Simulation summary

We ran HSE on the S$_\text{O}$–Nb$_\text{Hf}$ pair in monoclinic HfO$_2$ (charge 0, spin 1/2, on the O site with 3 Hf at a mean 2.08 Å, about C1 symmetry, nucleus: Nb with 6 O at 2.09 to 2.23 Å and 1 S at 2.31 Å, part of the defect and with the most spin) (remark: not checked against measurements) and found that its ⁹³Nb quadrupolar coupling constant (C$_Q$) is 87.4 MHz and its asymmetry parameter η is 0.87.